- Y2AuAl3 (Cm), 197Au Mössbauer spectrum: r2SCAN Au Mössbauer ΔE$_Q$ 1.49 mm/s, principal component of the electric field gradient at the gold site 12.7 ×10²¹ V/m², EFG asymmetry parameter η at the Au site 0.84
- hexagonal MgNa$_2$Pb (P6$_3$/mmc, No. 194): HSE06 + SOC Seebeck coefficient S (undoped, DOS scattering, 900 K) 10 μV/K